DFT results

| Crystal | Method | Result |
|---|---|---|
| Mg/NiAl(110) (single adatom, bare surface) | r²SCAN+rVV10 | shortest adatom–Ni bond length at the global-minimum site 2.49 Å; Δz from the clean surface's topmost atom, at the most stable binding site 1.89 Å; QTAIM (Bader) charge at the minimum-energy site 1.21 e; Hirshfeld spin moment (absolute value) of the adsorbed atom at its global-minimum adsorption site 0.00 Bohr magnetons |
| a single Ni adatom on Ni(111) under 3% of biaxial compression | RPBE | shortest adatom–Ni bond length at the global-minimum site 2.32 Å; Δz from the clean surface's topmost atom, at the most stable binding site 1.85 Å; QTAIM (Bader) charge at the minimum-energy site 0.11 e; Hirshfeld spin moment (absolute value) of the adsorbed atom at its global-minimum adsorption site 0.90 Bohr magnetons; energy of the hcp hollow relative to the fcc hollow 0.015 eV |